Computed values

DFT (r2SCAN) gives monoclinic titanium sulfide Ti5S2 [C2/c] a stiffness coefficient c11 of 240 GPa, a stiffness coefficient c12 of 95.6 GPa, a stiffness coefficient c13 of 102 GPa, a stiffness coefficient c22 of 185 GPa, a stiffness coefficient c23 of 123 GPa and a stiffness coefficient c33 of 241 GPa.

DFT (r2SCAN) gives rhombohedral Y4MgAgZn2 intermetallic [R-3m] a stiffness coefficient c11 of 106 GPa, a stiffness coefficient c12 of 41.3 GPa, a stiffness coefficient c13 of 32.4 GPa, a stiffness coefficient c33 of 116 GPa, a stiffness coefficient c44 of 28.5 GPa and a stiffness coefficient c14 of -9.3 GPa.

DFT (r2SCAN) predicts that monoclinic barium indium germanide Ba2In3Ge [Cm] has a stiffness coefficient c46 of 1.9 GPa.

DFT (r2SCAN) gives orthorhombic barium strontium iridium oxide BaSr2IrO5 [Immm] a stiffness coefficient c11 of 301 GPa, a stiffness coefficient c12 of 52.1 GPa, a stiffness coefficient c13 of 66.2 GPa, a stiffness coefficient c22 of 204 GPa, a stiffness coefficient c23 of 73.6 GPa and a stiffness coefficient c33 of 229 GPa.

DFT (r2SCAN) predicts that tetragonal lanthanum nickel iridium silicide La2Ni3IrSi4 [P-4m2] has a stiffness coefficient c11 of 245 GPa, a stiffness coefficient c12 of 63.5 GPa, a stiffness coefficient c13 of 103 GPa, a stiffness coefficient c33 of 198 GPa, a stiffness coefficient c44 of 103 GPa and a stiffness coefficient c66 of 50.4 GPa.

r2SCAN+rVV10 predicts that tetragonal ZrTiGe2Te2 [P4mm] has a stiffness coefficient c11 of 181 GPa, a stiffness coefficient c12 of 47.8 GPa, a stiffness coefficient c13 of 32.1 GPa, a stiffness coefficient c33 of 32.3 GPa, a stiffness coefficient c44 of 36.0 GPa and a stiffness coefficient c66 of 84.4 GPa.

r2SCAN+U predicts that Sr2ZrMoO6 [P21/c] has a stiffness coefficient c44 of 79.6 GPa, a stiffness coefficient c55 of 71.4 GPa, a stiffness coefficient c66 of 90.4 GPa, a stiffness coefficient c15 of -0.1 GPa, a stiffness coefficient c25 of 0.2 GPa and a stiffness coefficient c35 of -2.4 GPa.

DFT (r2SCAN) gives Zr3TaC2N2 [R-3m] a stiffness coefficient c11 of 506 GPa, a stiffness coefficient c12 of 136 GPa, a stiffness coefficient c13 of 168 GPa, a stiffness coefficient c33 of 484 GPa, a stiffness coefficient c44 of 203 GPa and a stiffness coefficient c14 of -32.3 GPa.